Calculated properties

1. rhombohedral LN (R3c), Zr_{Nb}: r2SCAN d_min(Zr–O), q = +3 1.95 Å, displacement of Zr from the lattice site in charge state +3 0.33 Å